r2SCAN+rVV10 run on α-cristobalite SiO2(101) with 4.9 single silanols per nm², reaction O-H* + Mn(MeCp)(CO)3 → O-Mn(CO)3* + MeCpH (first ligand exchange), 1.63 nm² cell (remark: this method missed its lab check on barriers; a higher saddle may lie on the way) finished: surface reaction barrier from the adsorbed reactant, E_act = 2.18 eV, apparent activation energy (TS relative to the separated reactants) = 1.38 eV, reverse activation barrier measured from the adsorbed final state = 0.45 eV, overall barrier height, largest energy difference between any state and a later, higher one, counting desorption = 2.55 eV